Simulation summary

- hexagonal La2O3 (P-3m1), Hf on La's site next to a vacancy of La, charge +1, spin 1/2, about C1 symmetry, nucleus: La with 7 O at 2.26 to 2.81 Å, 3.35 Å from the atom with the most spin: r2SCAN on HSE06 geometries (remark: a lower, rearranged state exists; the isotropic part lacks core polarization) ¹³⁹La isotropic hyperfine coupling constant 17.9 MHz, anisotropic HF constant b of ¹³⁹La (defined by A∥ = a + 2b) 12.5 MHz